Calculated properties

monoclinic zirconia (space group #14), N-N pair (N(O)–N(O)), charge +3, spin 1/2, on the O site with 3 Zr at a mean 2.09 Å and the O site with 3 Zr at a mean 2.09 Å, about C1 symmetry, nucleus: Zr with 6 O at 2.04 to 2.26 Å and 1 N at 2.49 Å, 2.49 Å from the atom with the most spin by PBEsol on HSE06 geometries (remark: the isotropic part lacks core polarization) => ⁹¹Zr anisotropic hyperfine coupling constant b (A∥ = a + 2b) -3.34 MHz
ordered Hf0.5Zr0.5O2 (space group #7), Y-vacancy pair (Y(Zr)–Vac(O)), polar orthorhombic phase, Hf and Zr in alternate (001) planes, charge +2, spin 1/2, on the O site with 1 Hf and 2 Zr at a mean 2.11 Å, about C1 symmetry, nucleus: Zr with 7 O at 2.02 to 2.27 Å, 3.07 Å from the atom with the most spin by DD-PBE0 on HSE06 geometries (remark: the isotropic part lacks core polarization) => ⁹¹Zr anisotropic hyperfine coupling constant b (A∥ = a + 2b) -0.30 MHz